Simulation summary

[r2SCAN+rVV10] bare cubic TaN(100), distorted, Cl atom (bonded to B) of intact adsorbed BCl3, coverage 0.65 per nm² (remark: the thin slab distorts; the surface is metastable, as it has a lower form; a bond of the surface opens): bond length Cl-B = 1.81 Å, height above the adsorbate-free surface's top heavy atom = 2.8 Å
[RPBE] indium arsenide [F-43m, #216], held under 2 GPa of isotropic tension: lattice constant a = 6.365 Å [experiment: InAs (zincblende, F-43m) at ambient pressure: a = 6.058 Å (ambient conditions)]
[r2SCAN meta-GGA] Ga_W in a-W64B20N16, sample mean, one value per site (remark: not checked against measurements; a learned potential made the glass): substitution energy (against bulk Ga and bulk W) = 0.90 eV
[r2SCAN+rVV10 + harmonic transition-state theory on rescaled r2SCAN geometries and vibrations] hafnium nitride [Fm-3m, #225], carbon diffusing interstitially, resting configuration: C substitutes for N and expels it, in 1 bar CH4 + 1 bar H2, ideal dilute solution without compound formation (remark: not checked against measurements; reaching this path from the most stable site may cost more): log10 of the permeability in atoms/(m s) (100 °C) = -72.0, log10 of the permeability in atoms/(m s) (400 °C) = -27.5, log10 of the permeability in atoms/(m s) (800 °C) = -6.6
[rev-vdW-DF2//r2SCAN+rVV10] hydroxylated rutile SnO2(110) (4.7 terminal OH nm⁻², 4.7 bridging OH nm⁻²), reaction O-InCl2* + H2O → O-InCl(OH)* + HCl (co-reactant's ligand exchange; following O-H* + InCl3 → O-InCl2* + HCl; the grafted In is bonded to one O and one OH of the surface), lateral cell area of 1.29 nm² (remark: r2SCAN+rVV10 missed its lab check on barriers; other bonds change too; sensitive to the slab's thickness): overall barrier (largest rise from any state to a later one, desorption included) = 1.38 eV
[non-spin-polarized r2SCAN+rVV10//rev-vdW-DF2] reaction Al(CH3)ClF* → Al(CH3)F* + Cl* on D023-ZrAl3(110) (remark: the same calculation in rev-vdW-DF2 missed its lab check; these minima needn't be the lowest): forward barrier from the local minimum just before the transition state = 0.172 eV, reverse barrier from the local minimum just after the transition state = 0.150 eV
[r2SCAN meta-GGA] a-In-Ga-O (cation ratio In:Ga = 2:1), O atom (neighbours Ga at 1.96 Å (which has 5 O), In at 2.11 Å (5 O), In at 2.19 Å (5 O); 2.8 Å from the defect) at an O vacancy holding one H (charge +1; as H on metal; the missing O was bonded to 2 In and 1 Ga; nearest metals Ga at 1.9 Å, In at 2.1 Å, In at 2.4 Å, Ga at 3.0 Å and In at 3.1 Å) (remark: not checked against measurements; a learned potential made the glass; without the cell's charged background, about 0.2 eV higher per unit of positive charge; with the core hole its sign may differ): initial-state O 1s binding-energy shift (relative to its element's mean in the defect-free film) = -0.16 eV, initial-state O 1s binding-energy shift (relative to the same atom without the defect) = 0.39 eV
[HSE06-D3(BJ)//r2SCAN+rVV10 with a CCSD(T) cluster correction] α-cristobalite SiO2(101) surface with 4.9 single silanol groups/nm², reaction O-SiMe2Cl* + H2O → O-SiMe2(OH)* + HCl (co-reactant's ligand exchange; following O-H* + SiMe2Cl2 → O-SiMe2Cl* + HCl; the grafted Si is bonded to one O of the surface), lateral cell size 1.63 nm² (remark: r2SCAN+rVV10 missed its lab check on barriers; a higher saddle may lie on the way): activation barrier (from the adsorbed state) = 1.14 eV, transition-state energy (relative to the separated reactants) = 0.44 eV, reverse barrier (from the adsorbed products) = 1.03 eV
[HSE06 hybrid DFT] zinc oxide, copper substituting for zinc adjacent to nitrogen substituting for oxygen, charge -1, spin 1/2, about C3v symmetry, nucleus: O with 4 Zn at 1.95 to 2.03 Å, 4.91 Å from the atom with the most spin, mean of 3 alike: principal ¹⁷O hyperfine value (smallest in size) = -4.55 MHz, principal ¹⁷O hyperfine value (middle in size) = -4.59 MHz, principal ¹⁷O hyperfine value (largest in size) = -7.37 MHz, core-polarization part of the isotropic ¹⁷O hyperfine coupling = 0.59 MHz
[RPBE//rev-vdW-DF2] the reaction WOF4* → WOF3* + F* on Si-terminated tetragonal WSi2(112) precovered with 6.4 Cl per nm², 1.24 nm² cell (remark: the layer has a lower arrangement that the search missed; the surface itself rearranges; may include a further rebuilding of the surface; it binds differently on the clean surface; the clean surface's value is doubtful): energy of the transition state less that on the clean surface, both relative to the gas = 0.80 eV
[G0W0@ωB97X-D3(BJ)//ωB97X-D3(BJ)] gaseous GaMe(OEt), name: ethoxo(methyl)gallium (remark: not checked against measurements): binding energy of occupied level 13 (counted from the highest, with levels of like energy grouped) = 22.1 eV, binding energy of occupied level 14 (counted from the highest, with levels of like energy grouped) = 23.6 eV, binding energy of occupied level 15 (counted from the highest, with levels of like energy grouped) = 26.0 eV, binding energy of occupied level 16 (counted from the highest, with levels of like energy grouped) = 29.9 eV
[r2SCAN with a full core hole] a-In-Zn-O (cation ratio In:Zn = 1:2), O atom (neighbours Zn at 1.99 Å (which has 4 O), Zn at 2.07 Å (4 O), In at 2.10 Å (5 O), In at 2.11 Å (5 O)), melt-quench model no. 6, without defects, 1 eV smearing, energy calibration from the experimental ZnO peak position (remark: such values missed their lab check; a learned potential made the glass): onset of the O K-edge absorption (where the cross-section reaches 0.25 Mb) = 531.83 eV, centroid of the O K-edge absorption (over 528 to 548 eV) = 538.48 eV, peak energy of the O K-edge absorption (1st of 3 peaks) = 533.8 eV, peak energy of the O K-edge absorption (2nd of 3 peaks) = 535.4 eV, peak energy of the O K-edge absorption (3rd of 3 peaks) = 538.3 eV
[r2SCAN-D4//ωB97X-D3(BJ)] encounter complex in the gas-phase protolytic reaction of Sc(CH3O)Cl2 with CH3OH yielding Sc(CH3O)2Cl and HCl, in the singlet electronic state (remark: not checked against measurements): enthalpy at 298 K relative to the separated reactants = -120.3 kJ/mol
[CCSD(T)//PBE0-D3(BJ)] gas-phase reaction In(OAc)3 → In(OAc)2 + OAc (remark: not checked against measurements; the program warned about an electronic state): bond dissociation enthalpy at 298 K = 412.0 kJ/mol
[rev-vdW-DF2//r2SCAN+rVV10] Ti(NMe2)4 adsorbed on bare bixbyite In2O3(111), coverage 0.56 per nm², intact (remark: not checked against measurements): adsorption energy (negative if bound) = -2.15 eV
[r2SCAN meta-GGA] baddeleyite-type hafnium oxide, zirconium substituting for hafnium adjacent to the nitrogen interstitial, net charge +3 e: Bader charge of O (one atom 2.0 Å from the defect's centre) = -1.27 e, Bader charge of O (one atom 2.1 Å from the defect's centre, the 3rd highest in value of 3 sorts there) = -1.27 e, Bader charge of O (one atom 2.1 Å from the defect's centre, the 2nd highest in value of 3 sorts there) = -0.88 e, Bader charge of O (one atom 2.1 Å from the defect's centre, the highest in value of 3 sorts there) = -0.82 e, Bader charge of O (one atom 2.2 Å from the defect's centre, the lower in value of 2 sorts there) = -1.33 e, Bader charge of O (one atom 2.2 Å from the defect's centre, the higher in value of 2 sorts there) = -0.88 e
[DFT (PBEsol)] HfO2:Mg,W (6.25 and 6.25 cat%, respectively) in the monoclinic P21/c phase, unstressed, disorder represented by a single Hf28Mg2W2O64 quasirandom cell (remark: not checked against measurements): shortest edge of the pseudocubic cell = 5.083 Å, middle edge of the pseudocubic cell = 5.155 Å, longest edge of the pseudocubic cell = 5.257 Å
[harmonic transition-state theory on rev-vdW-DF2] the reaction SiCl4* → SiCl3* + Cl* on Si-terminated MnP-type RhSi(011) (axes b < a < c) precovered with 12.6 Si per nm², 1.58 nm² cell (remark: this method missed its lab check on clean surfaces' barriers; the search may have missed a lower arrangement of the layer; the saddle is mainly another motion than the bond's breaking; may be too fast, as any rise to the separated fragments isn't counted): log10 of the forward rate constant in s⁻¹ (200 °C) = 7.4, log10 of the forward rate constant in s⁻¹ (300 °C) = 8.3, log10 of the forward rate constant in s⁻¹ (400 °C) = 8.9, log10 of the reaction probability per collision from the gas (300 °C) = -3.9
[HSE06 on r2SCAN+rVV10 geometries] Al in place of Hf at the 180° domain wall on (010) in polar orthorhombic (Pca21) HfO2, with the tetragonal pattern kept and the polar layers in register, at +1% biaxial strain across the polar axis, charge -1, defect at (0, 0, 0) of the non-polar parent's cell, one defect per 53 Å² of wall, wall moving with oxygen staying in its cation tetrahedron (remark: not checked against measurements; uncorrected for its images' field, which can attract the wall): barrier for the wall to step through the defect (easier direction) = 0.035 eV, barrier for the wall to step through the defect (harder direction) = 0.329 eV, highest overall climb for the wall to pass the defect (easier direction) = 0.864 eV, highest overall climb for the wall to pass the defect (harder direction) = 0.865 eV
[r2SCAN+rVV10] bare Al(111), reaction OMe* → H2C=O* + H* (ligand's decomposition on a metal; following MeOH → OMe* + H), 1.10 nm² cell: C-H distance at the transition state (a bond that the reaction breaks) = 1.60 Å, lower bound on the transition state's imaginary frequency = 1239 cm-1
[rev-vdW-DF2] reaction Cu(C2H5)* + H* → Cu* + C2H6* on Al/Cu-terminated η2-CuAl(001) (axes b < c < a) (remark: this method puts whole depositions too far uphill): reaction energy (each species adsorbed separately) = 0.11 eV
[RPBE] Cl2 adsorbed on bare TiN(111), ending in Ti, coverage 1.08 per nm², reacted: split into 2 × Cl (on Ti), 1 Cl-Cl bond opened (remark: the slab's magnetism is unchecked): shortest bond from adsorbate Cl to surface Ti = 2.54 Å
[PBEsol on r2SCAN geometries] Ir_i in amorphous Y2Si2O7, average of the lowest-energy sites of the cells (remark: not checked against measurements; a learned potential made the glass): transition level above valence band (+3/+1) = 1.47 eV, transition level above valence band (+1/-1) = 2.61 eV
[r2SCAN meta-GGA] amorphous InGaZnO4, O atom (bonded to 1 In, 2 Ga and 1 Zn; 3.38 Å from the defect) at an O vacancy with one H 4.1 Å away (charge -1; as H on metal; the missing O was bonded to 2 Ga and 1 Zn; the metals nearest to the vacant site are In at 2.0 Å, In at 2.1 Å, In at 2.4 Å, Ga at 2.8 Å and Ga at 3.5 Å) (remark: not checked against measurements; a learned potential made the glass; it may ionize in a larger cell; metals trap two of the electrons, and in HSE06 such forms are almost never as stable as charge +1; without the cell's charged background, about 0.2 eV higher per unit of positive charge; with the core hole its sign may differ): initial-state O 1s binding-energy shift (relative to its element's mean in the defect-free film) = 0.49 eV, initial-state O 1s binding-energy shift (relative to the same atom without the defect) = -0.27 eV